| crystal | symmetry | case | theory | result |
|---|---|---|---|---|
| trigonal Cu₂AsCl | P3m1 | (0001) in-plane biaxial strain of +1% | PBEsol | strain normal to the (0001) plane -0.773 % |
| monoclinic Cd₇SeSTe₅ | Cm | at the lattice parameters of Hg₇SeSTe₅ | SCAN | mean electron effective mass 0.08 electron masses |